We ran RPBE//rev-vdW-DF2 on an adlayer of Cp on Si-terminated Mo5Si3(110) (1.68 nm² cell) (remark: not checked against measurements) and found that its mean formation energy per adsorbate (4.2 per nm², against CH4(g) and H2(g)) is 7.19 eV, its mean formation energy per adsorbate (4.8 per nm², against CH4(g) and H2(g)) is 7.47 eV and its mean formation energy per adsorbate (6.0 per nm², against CH4(g) and H2(g)) is 7.97 eV.

When Cd on Ga's site next to a vacancy of Ga in zinc-blende GaP in F-43m (in its lowest form at each charge) is calculated with hybrid DFT (HSE06) (remark: the pair may not be bound; not checked against measurements), the transition level above the valence band top at a hydrostatic volume change of -1.5% (-3/-4) is 1.717 eV, the transition level above the valence band top at a hydrostatic volume change of +1.5% (-3/-4) is 1.693 eV, the transition level above the valence band top at -2% biaxial strain in the (001) plane in the most favourable orientation (-3/-4) is 1.759 eV, the transition level above the valence band top at +2% biaxial strain in the (001) plane in the most favourable orientation (-3/-4) is 1.578 eV, the transition level above the valence band top at -1% strain under uniaxial stress along [110] in the most favourable orientation (-3/-4) is 1.719 eV and the transition level above the valence band top at +1% strain under uniaxial stress along [110] in the most favourable orientation (-3/-4) is 1.676 eV.

We ran transition-state theory with Eckart tunneling on r²SCAN-D4//ωB97X-D3(BJ) on the protonolysis reaction SnCl4(g) + PH3(g) → Sn(PH2)Cl3(g) + HCl(g) (remark: the same calculation in ωB97M-V missed its lab check on rates) and found that its log10 of the rate constant in cm³ molecule⁻¹ s⁻¹ (100 °C, high-pressure limit) is -25.6, its log10 of the rate constant in cm³ molecule⁻¹ s⁻¹ (200 °C, high-pressure limit) is -22.9, its log10 of the rate constant in cm³ molecule⁻¹ s⁻¹ (300 °C, high-pressure limit) is -21.1 and its log10 of the rate constant in cm³ molecule⁻¹ s⁻¹ (400 °C, high-pressure limit) is -19.7.

We ran r²SCAN+rVV10 on rescaled r²SCAN geometries on nitrogen trapped by the oxygen vacancy in iridium dioxide (IrO2) in P42/mnm (N coordination: 3 Ir + 1 O, incl. E_f of the O vacancy, μ_N from N2(g), μ_O from elemental O) (remark: not checked against measurements) and found that its solution energy (without zero-point energy) is 1.93 eV and its solution energy (with zero-point energy from r2SCAN) is 1.98 eV.

We ran rev-vdW-DF2//r²SCAN+rVV10 on the removal of one surface atom as InBr3(g) on Br-covered InP(110) at a coverage of 4.1 Br atoms/nm², starting from the clean surface (1.47 nm² surface cell) (remark: not checked against measurements; a rebuilt layer, which a real surface needn't reach; an upper bound) and found that its removal energy (at the easiest site found, with any ligands taken from the surface) is 3.23 eV.

We ran r²SCAN on HSE06 geometries on P on Si's site next to S on O's site in α-quartz SiO2 in P3221 (charge 0, spin 1/2, about C1 symmetry, nucleus: O with 1 P at 1.59 Å and 1 Si at 1.63 Å, 1.59 Å from the atom with the most spin) (remark: this charge is never the stable one; in a test radical the isotropic part was over 25% off the all-electron value) and found that its isotropic ¹⁷O hyperfine coupling a is -23.6 MHz and its axial ¹⁷O hyperfine coupling b (A∥ = a + 2b) is -2.25 MHz.

When Ge in solid solution in zirconium mononitride (ZrN) in Fm-3m (chemical potentials bounded by the elemental phases or spontaneous vacancy formation, competing compounds not considered) is calculated with PBEsol on r²SCAN geometries (remark: the same calculation in r2SCAN missed its lab check), the equilibrium activation energy of diffusion by N vacancies, from its most stable site (Zr-rich) is 3.32 eV and the equilibrium activation energy of diffusion by N vacancies, from its most stable site (N-rich) is 9.99 eV.

When H loss from Mo(N(CH3)2)4* to give Mo(CH3NCH2)(N(CH3)2)3* and H* on Mo(321) in the presence of 5.4 Al adatoms per nm² (surface cell area 1.67 nm²) is calculated with RPBE//rev-vdW-DF2, the energy of the transition state relative to the gas-phase reactant is 0.64 eV.

When Li/Al co-doped rocksalt ZnO with 25% Li and 25% Al on the cation sites (σ = 0, single SQS configuration, Zn24Li12Al12O48) is calculated with r²SCAN+rVV10 (remark: this method missed its lab check), the energy relative to the wurtzite phase is -26.0 meV per formula unit.

When a vacant Ge site near the interface between a SiO2 layer and the underlying Si0.5Ge0.5(001) held at the in-plane lattice constant of Si (z = 2.1 Å into Si0.5Ge0.5, with z = 0 at interface 1, site surrounded by 2 Ge and 2 Si nearest neighbours) is calculated with TASK (remark: one site in one model; the defect moves or rebonds away from this site; the carrier is trapped on other atoms nearby; its rebonding leaves an atom further out short of a bond; the same calculation in HSE06 missed its lab check), the transition level above valence band of Si0.5Ge0.5 (-1/-2) is 0.42 eV.

We ran r²SCAN on r²SCAN+rVV10 geometries on one triplet O2 molecule in vitreous GeS2 (site of lowest insertion energy in one supercell, nearest atom of the unperturbed glass 2.77 Å from its center, tightest contact O–S 3.29 Å) (remark: not checked against measurements; a learned potential made the glass; the search can miss sites where the gas takes an electron or reacts) and found that its solution energy (from the free gas, negative if bound) is -0.05 eV.

We ran DFT (r2SCAN) on niobium mononitride (NbN) in Fm-3m ([111] tensile test under a steady hydrostatic tensile preload of 2 GPa, otherwise free to deform, stress and strain zeroed after preloading) (remark: in r2SCAN the structure is unstable, or nearly so, even before it's strained) and found that its distance between the Nb-N neighbours that the load stretches most (at 12.5% tensile strain) is 2.242 Å, its distance between the Nb-N neighbours that the load stretches most (at 15% tensile strain) is 2.252 Å, its distance between the Nb-N neighbours that the load stretches most (at 17.5% tensile strain) is 2.265 Å, its distance between the Nb-N neighbours that the load stretches most (at 20% tensile strain) is 2.279 Å, its distance between the Nb-N neighbours that the load stretches most (at 22.5% tensile strain) is 2.296 Å and its distance between the Nb-N neighbours that the load stretches most (at 25% tensile strain) is 2.313 Å.